| Compound | Case | Method | Remark | hop distance over the barrier [Å] | net displacement of the most displaced host atom in the barrier-crossing event [Å] | Energy barrier for that single jump from its higher-energy side at coarser settings [eV] | Energy barrier for that single jump from its lower-energy side at coarser settings [eV] |
|---|---|---|---|---|---|---|---|
| a-SiO₂ | one Cl2 molecule, at the migration bottleneck of one glass model, inside a ring with 9 Si and 9 O members, centred 2.17 Å from the nearest atom before gas insertion, tightest contact 2.71 Å from guest Cl to host O | r2SCAN+rVV10 | a learned potential made the glass | 6.3 | 0.6 | 1.05 | 1.86 |
| PSG with a 1:8 P:Si atomic ratio (modeled as Si₃₂P₄O₇₄) | one Xe atom, at the bottleneck of one simulation cell, within a ring of 9 Si, 1 P and 10 O, centered 2.21 Å from the nearest atom of the unperturbed glass, shortest contact Xe···O 2.89 Å | r2SCAN+rVV10 | the glass is a bond-switching model | 6.7 | 0.4 | 1.48 | 2.03 |
| hydrogenated amorphous silicon carbonitride (a-SiCN:H, 39 at.% H, Si₃₆N₂₂C₂₈H₅₄ cell) | one H2 molecule, at one supercell's bottleneck, with a closest H–H contact of 2.22 Å and its centre 2.03 Å from the nearest atom of the empty host | r2SCAN+rVV10 | the glass is a bond-switching model | 5.8 | 0.1 | 0.13 | 0.15 |
| organosilicate glass (SiCOH) with CH2 as a quarter of its bridges (modelled as Si32C16O48H32) | one H2O molecule, at one cell's bottleneck, in a ring of 8 Si, 2 C and 6 O atoms, centred 1.51 Å from the nearest atom of the undisturbed glass, closest contact H to O 1.78 Å | r2SCAN+rVV10 | the glass is a bond-switching model | 5.0 | 1.4 | 0.29 | 0.42 |
| SiOCN glass (H atomic fraction 11%, model stoichiometry Si₄₀O₄₀N₁₈C₁₀H₁₄) | one HF molecule, bottleneck of one cell, d(center–nearest atom) = 2.55 Å in the unperturbed host, guest–host d_min = 2.33 Å for H···O | r2SCAN+rVV10 | the glass is a bond-switching model; for the intact gas, which may also react with the glass | 3.8 | 0.1 | 0.16 | 0.31 |
| Si₃₀C₁₀O₅₅H₃₀ supercell representing OSG (SiCOH) with 1 terminal methyl per 3 Si | one triplet O2 molecule, at the bottleneck of one simulation cell, in a ring of 8 Si and 8 O, centered 1.38 Å from the nearest atom of the unperturbed glass, shortest contact O–H 2.36 Å | r2SCAN+rVV10 | the glass is a bond-switching model; the search can miss sites where the gas takes an electron or reacts | 8.7 | 0.9 | 0.52 | 0.62 |